Simulation summary

r²SCAN run on YNi9Zn2 in P4/mbm finished: mean atomic volume = 12.4 Å3/atom
r2SCANh run on GeV4Se8 in I-4m2 finished: mean atomic volume = 21.5 Å3/atom